DFT results

Q: What does r2SCAN-D4//ωB97X-D3(BJ) give for the gas-phase dissociative electron attachment e⁻ + CNMe → CH2NC + H⁻ (parent molecule: methyl isocyanide) (remark: not checked against measurements)?
A: The thermochemical threshold at 0 K is 3.07 eV.

Q: What does r2SCAN+rVV10 give for the reaction P=O + NH3 → P(NH2)-OH of one molecule with one P=O bond in borophosphosilicate glass with a 3:2:14 molar ratio of boron to phosphorus to silicon (model composition Si28B6P4O75) (at one representative 1.45 Å bond, attacked P with P–O bond lengths of 1.45, 1.57, 1.57 and 1.60 Å, double-bonded O bound to 1 P) (remark: not checked against measurements; the glass is a bond-switching model; other bonds change too)?
A: The ΔE(free molecule + empty glass → pre-reaction complex) is 0.25 eV.

Q: What does HSE06-D3(BJ)//r2SCAN+rVV10 give for the reaction Mo(NMe2)4 → Mo(NMe2)3* + NMe2* (with further changes of bonds; Mo(NMe2)4 = tetrakis(dimethylamido)molybdenum) on wz-CoO(0001) with 5.7 bridging OH nm⁻², as a model of the native oxide on cobalt (1.40 nm² supercell) (remark: r2SCAN+rVV10 missed its lab check on barriers)?
A: The ΔE‡ relative to the separated reactants is -0.41 eV.

Task: estimate the r2SCAN+rVV10 result for the reaction Ga* + 3 F* + 3 HCl(g) → GaCl3(g) + 3 HF(g) at the added Ga atom (originally bonded to 6 F) on GaF3(01-12) with one added GaF3 unit (2.01 nm² cell) (remark: this method missed its lab check on which materials etch).
Answer: energy change of the overall reaction per etched atom 1.86 eV